Crystal; System; Theory; Remark; Work function [eV]
ReWS4; two-dimensional (2D) nanosheet; DFT (PBE); -; 4.31
Mo2TaS5Se; two-dimensional (2D) nanosheet; vdW-DF-cx; doubtful; 5.97
ReSSe; two-dimensional (2D) nanosheet; DFT (PBEsol); -; 4.26
WTiSe4; sheet; HSE03; doubtful: this k-mesh is coarse for a metal; 5.78